Computed values

LAK + Boltzmann transport with a constant mean free path predicts that BaPtP (P213) (r2SCAN structure) (remark: not checked against measurements) has a transverse orbital magnetoresistance Δρ/ρ (averaged over three axes, with field times mean free path at 100 T nm) of 2.3 %, a transverse orbital magnetoresistance Δρ/ρ (averaged over three axes, with field times mean free path at 1000 T nm) of 130 %, a longitudinal orbital magnetoresistance Δρ/ρ (averaged over three axes, with field times mean free path at 100 T nm) of 0.55 % and a longitudinal orbital magnetoresistance Δρ/ρ (averaged over three axes, with field times mean free path at 1000 T nm) of 7.1 %. LAK + Boltzmann transport with a constant mean free path predicts that tetragonal yttrium gold silicide YAu2Si2 (I4/mmm) (r2SCAN structure) (remark: not checked against measurements) has a transverse orbital magnetoresistance Δρ/ρ (averaged over three axes, with field times mean free path at 100 T nm) of 0.77 %, a transverse orbital magnetoresistance Δρ/ρ (averaged over three axes, with field times mean free path at 1000 T nm) of 23 %, a longitudinal orbital magnetoresistance Δρ/ρ (averaged over three axes, with field times mean free path at 100 T nm) of 0.62 % and a longitudinal orbital magnetoresistance Δρ/ρ (averaged over three axes, with field times mean free path at 1000 T nm) of 19 %. HSE06 + Boltzmann transport with a constant mean free path predicts that La2Al2I (P63/mmc) (r2SCAN structure) (remark: not checked against measurements; without dispersion, so weakly bound layers or chains may lie too far apart) has a transverse orbital magnetoresistance Δρ/ρ (averaged over three axes, with field times mean free path at 100 T nm) of 0.51 %, a transverse orbital magnetoresistance Δρ/ρ (averaged over three axes, with field times mean free path at 1000 T nm) of 30 %, a longitudinal orbital magnetoresistance Δρ/ρ (averaged over three axes, with field times mean free path at 100 T nm) of 0.40 % and a longitudinal orbital magnetoresistance Δρ/ρ (averaged over three axes, with field times mean free path at 1000 T nm) of 12 %. HSE06 + Boltzmann transport with a constant mean free path gives orthorhombic Sr-In compound SrIn (Fdd2) (r2SCAN structure, axes c < a < b) (remark: not checked against measurements; its Fermi surface is small, so slight doping could change this greatly) a transverse orbital magnetoresistance Δρ/ρ (averaged over three axes, with field times mean free path at 100 T nm) of 4.2 %, a transverse orbital magnetoresistance Δρ/ρ (averaged over three axes, with field times mean free path at 1000 T nm) of 150 %, a longitudinal orbital magnetoresistance Δρ/ρ (averaged over three axes, with field times mean free path at 100 T nm) of 1.4 % and a longitudinal orbital magnetoresistance Δρ/ρ (averaged over three axes, with field times mean free path at 1000 T nm) of 24 %. HSE06 + Boltzmann transport with a constant mean free path predicts that orthorhombic tantalum cobalt silicide TaCoSi (Pnma) (r2SCAN structure, axes b < a < c) (remark: not checked against measurements) has a transverse orbital magnetoresistance Δρ/ρ (averaged over three axes, with field times mean free path at 100 T nm) of 1.7 %, a transverse orbital magnetoresistance Δρ/ρ (averaged over three axes, with field times mean free path at 1000 T nm) of 57 %, a longitudinal orbital magnetoresistance Δρ/ρ (averaged over three axes, with field times mean free path at 100 T nm) of 0.52 % and a longitudinal orbital magnetoresistance Δρ/ρ (averaged over three axes, with field times mean free path at 1000 T nm) of 14 %. r²SCAN + Boltzmann transport with a constant mean free path gives tetragonal palladium cadmium selenide Pd5CdSe (P4/mmm) (r2SCAN structure) (remark: not checked against measurements) a transverse orbital magnetoresistance Δρ/ρ (averaged over three axes, with field times mean free path at 100 T nm) of 1.7 %, a transverse orbital magnetoresistance Δρ/ρ (averaged over three axes, with field times mean free path at 1000 T nm) of 43 %, a longitudinal orbital magnetoresistance Δρ/ρ (averaged over three axes, with field times mean free path at 100 T nm) of 0.61 % and a longitudinal orbital magnetoresistance Δρ/ρ (averaged over three axes, with field times mean free path at 1000 T nm) of 16 %. PBEsol + Boltzmann transport with a constant mean free path gives Zr2NiAs2 (P63/mmc) (r2SCAN structure) (remark: not checked against measurements) a transverse orbital magnetoresistance Δρ/ρ (averaged over three axes, with field times mean free path at 100 T nm) of 3.5 %, a transverse orbital magnetoresistance Δρ/ρ (averaged over three axes, with field times mean free path at 1000 T nm) of 130 %, a longitudinal orbital magnetoresistance Δρ/ρ (averaged over three axes, with field times mean free path at 100 T nm) of 1.6 % and a longitudinal orbital magnetoresistance Δρ/ρ (averaged over three axes, with field times mean free path at 1000 T nm) of 24 %. r²SCAN + Boltzmann transport with a constant mean free path predicts that trigonal nickel copper antimonide NiCuSb2 (P-3m1) (r2SCAN structure) (remark: not checked against measurements) has a transverse orbital magnetoresistance Δρ/ρ (averaged over three axes, with field times mean free path at 100 T nm) of 1.2 %, a transverse orbital magnetoresistance Δρ/ρ (averaged over three axes, with field times mean free path at 1000 T nm) of 34 %, a longitudinal orbital magnetoresistance Δρ/ρ (averaged over three axes, with field times mean free path at 100 T nm) of 0.73 % and a longitudinal orbital magnetoresistance Δρ/ρ (averaged over three axes, with field times mean free path at 1000 T nm) of 20 %.